First-principles data

Within binary-encounter-Bethe (BEB) theory on Hartree-Fock orbitals with an ωB97M-V threshold, gaseous ZnCl2(OH2) (name: aquadichlorozinc) (remark: not checked against measurements) is found to have a Maxwellian electron-impact ionization rate coefficient at Te = 2 eV of 2.3e-16 m³/s, a Maxwellian electron-impact ionization rate coefficient at Te = 3 eV of 2.1e-15 m³/s, a Maxwellian electron-impact ionization rate coefficient at Te = 5 eV of 1.5e-14 m³/s and a Maxwellian electron-impact ionization rate coefficient at Te = 10 eV of 7.7e-14 m³/s.
Within RPBE//r2SCAN+rVV10, the removal of one surface atom as Ti(g) on initially bare (100) surface of TiN after N→O exchange of 5.6 per nm² (cell area 0.71 nm²) (remark: not checked against measurements; an upper bound) is found to have a removal energy at the easiest site found, with any ligands taken from the surface of 6.45 eV.
the reaction Mo(CH2CHCH2)Cp(CO)2* → Mo(CH2CHCH)Cp(CO)2* + H* on Mo(110) precovered with 2.9 CH2CHCH2 per nm² (A = 1.75 nm²) was studied in rev-vdW-DF2 (remark: this method missed its lab check on clean surfaces' barriers; the layer rearranges into a higher form than its reference, and a lower one may exist; an adsorbed state may be short-lived; the search may have missed a lower arrangement of the layer; only an estimate, as no saddle converged), where its activation energy (Ea) relative to the adsorbed reactant state equals 0.27 eV.
Within scalar-relativistic r2SCAN, a free pair of neutral selenium and xenon atoms (most stable electronic state found within the spin-unrestricted approach) is found to have a difference between the numbers of majority- and minority-spin electrons at 1.4 Å of 0.00, a difference between the numbers of majority- and minority-spin electrons at 1.5 Å of 0.00, a difference between the numbers of majority- and minority-spin electrons at 1.6 Å of 0.00, a difference between the numbers of majority- and minority-spin electrons at 1.8 Å of 0.00, a difference between the numbers of majority- and minority-spin electrons at 2 Å of 0.00 and a difference between the numbers of majority- and minority-spin electrons at 2.2 Å of 0.00.